[PBEsol ΔSCF on r²SCAN+rVV10 geometries] adsorbate-free Pd(111), surface Pd atom (bonded to 9 Pd, and to 2 C of the adsorbate; 0.4 Å above the adsorbate-free surface's top heavy atom) beside reacted Mo(CO)6 (split into C5MoO5 (on Pd) and CO (on Pd)), coverage = 0.95/nm2 (remark: its lab check passed, but had no case like this; other products may be lower): Pd 3d5/2 core-level binding energy (CLBE, Fermi-level reference, aligned to one measured peak) = 335.57 eV, palladium 3d5/2 core-electron binding energy shift (ΔCEBE) from the same level in the substrate = 0.49 eV